Q: What does r²SCAN on HSE06 geometries give for Mo on Zn's site in wurtzite ZnO [P63mc] (charge +3, spin 1/2, about Cs symmetry, nucleus: Zn with 4 O at 1.90 to 2.20 Å, 3.12 Å from the atom with the most spin, mean of 2 alike) (remark: the isotropic part lacks core polarization)?
A: The isotropic ⁶⁷Zn hyperfine coupling a is 18.6 MHz and the axial ⁶⁷Zn hyperfine coupling b (A∥ = a + 2b) is 0.38 MHz.